PBEsol predicts that Ag5 La2 Zn3 in C2, No. 5 has a calculated electronic band gap of 0.00 eV.

HSE06 predicts that the (100) surface of BeCd2SeTe2 in I-4m2 (6.4 Å film) has a calculated electronic band gap of 1.96 eV.

HSE06 predicts that the Cd6 Se5 Te1(10-10) surface in P31m, No. 157 (13.1 Å slab) has a calculated electronic band gap of 2.13 eV.

HSE06 gives the Hf1 Pd2 Zr3(110) surface in P4mm, No. 99 (9.3 Å slab) a calculated electronic band gap of 0.00 eV.